Calculated properties

Within HSE06, La replacing Si in a stack of amorphous HfO2 and amorphous SiO2 between TiN(001) electrodes, O excess 1.7 nm⁻² (9.6 Å from the electrode's outer plane at interface 2 (with the amorphous SiO2) and 1.2 Å from the boundary between the oxides, in the amorphous SiO2, at a site bonded to 4 O, 8.6×10¹³ per cm²) (remark: one site in one model; the defect moves or rebonds away from this site) is found to have a ΔN_Bader of the electrode due to the defect (positive for electrons gained) of -0.50, a shortest bond length of the La atom, to O of 2.110 Å and a charge state of the La atom by Bader charge partitioning of 2.26 e.